Crystal, Symmetry, System, Theory, Bandgap of the input band structure (HSE06 with SOC) [eV]
cubic aluminum phosphide, -, -, r2SCAN's bands fitted to HSE06's (with spin-orbit coupling), 2.26
Mg2SnGeN4, Pc, "temperature: 300, bands: hse06, carriers: electrons, doping: 19", r2SCAN's bands fitted to HSE06's (with spin-orbit coupling), 3.06
SrAg2GeS4, "I222, No. 23", -, r2SCAN's bands fitted to HSE06's (with spin-orbit coupling), 1.42
Fe3Al2Si3, "P-1, No. 2", -, r2SCAN's bands fitted to HSE06's (with spin-orbit coupling), 1.00
Bi2ScSe4Cl, "C2/m, No. 12", -, r2SCAN's bands fitted to HSE06's (with spin-orbit coupling), 1.32
tetradymite-type Bi2Te2Se, -, "temperature: 300, bands: hse06, carriers: holes, doping: 19", r2SCAN's bands fitted to HSE06's (with spin-orbit coupling), 0.21
BaTeS3, Pnma, -, r2SCAN's bands fitted to HSE06's (with spin-orbit coupling), 2.73
aluminum sulfide, "R-3c, No. 167", -, r2SCAN's bands fitted to HSE06's (with spin-orbit coupling), 3.39
rock-salt scandium nitride, "Fm-3m, No. 225", -, r2SCAN's bands fitted to HSE06's (with spin-orbit coupling), 0.89
Na2ZnSe2, "Ibam, No. 72", -, r2SCAN's bands fitted to HSE06's (with spin-orbit coupling), 2.82
MgGa2SnN4, "I-42m, No. 121", -, r2SCAN's bands fitted to HSE06's (with spin-orbit coupling), 2.44
SrAgTeF, "P4/nmm, No. 129", -, r2SCAN's bands fitted to HSE06's (with spin-orbit coupling), 2.06
RbIn5S8, C2/m, -, r2SCAN's bands fitted to HSE06's (with spin-orbit coupling), 2.39
ordered Mg0.5Zn0.5Te, "I-42d, No. 122", "temperature: 900, bands: hse06, carriers: electrons, doping: 19", r2SCAN's bands fitted to HSE06's (with spin-orbit coupling), 2.52
Sn4TeS3, Pm, -, r2SCAN's bands fitted to HSE06's (with spin-orbit coupling), 0.67
Bi2Te2S, "R-3m, No. 166", -, r2SCAN's bands fitted to HSE06's (with spin-orbit coupling), 0.42
Cu2Ga2TeSe3, "C2, No. 5", -, r2SCAN's bands fitted to HSE06's (with spin-orbit coupling), 1.24
Y7Cu3Te12, "P1, No. 1", -, r2SCAN's bands fitted to HSE06's (with spin-orbit coupling), 0.71
InGeSe, R-3m, -, r2SCAN's bands fitted to HSE06's (with spin-orbit coupling), 0.72
Sr2Cu2ThSe5, "C2/m, No. 12", -, r2SCAN's bands fitted to HSE06's (with spin-orbit coupling), 1.28
Ba4Cu2O7, "C2/m, No. 12", "temperature: 900, bands: hse06, carriers: electrons, doping: 19", r2SCAN's bands fitted to HSE06's (with spin-orbit coupling), 1.93
La6WO12, R-3, -, r2SCAN's bands fitted to HSE06's (with spin-orbit coupling), 4.49
wurtzstannite Cu2HgGeS4, -, "temperature: 300, bands: hse06, carriers: holes, doping: 19", r2SCAN's bands fitted to HSE06's (with spin-orbit coupling), 1.18
Ba4TiO6, "R-3c, No. 167", -, r2SCAN's bands fitted to HSE06's (with spin-orbit coupling), 4.14